Compound  Space group  System  Method  Remark  Result
YGaAl2N4  P-42m  on the lattice of InGaAl2N4  DFT (PBEsol)  -  computed Eg 2.07 eV
monoclinic GePb4C  Cm, no. 8  -  MS2  doubtful: it includes the strain energy of another functional's geometry  ΔEf 0.65 eV/atom
trigonal NbMo2ReS8  P3m1, no. 156  (0001) in-plane biaxial strain of -3%  DFT (LDA)  doubtful  max. atomic spin moment ms 0.000 Bohr magnetons
AgCd  Pm-3m  -  AM05  doubtful  Fermi velocity averaged over the Fermi surface 14.45 10⁵ m/s